Simulation summary

## Al2O3: α-Al2O3 with 1 Ga and 1 O added, and 1 Al removed, structure 2d5755
PBEsol results
energy from the start: -0.20 eV

## Si: silicon with 1 C and 4 O added, structure 88f751
DFT-r2SCAN results
energy from the start: -4.42 eV